Task: estimate the r²SCAN+SOC result for monoclinic La2C2P4ClF in Pm (remark: doubtful: the gap is so narrow that the bands may be inverted).
Answer: mean electron mass 0.62 m_e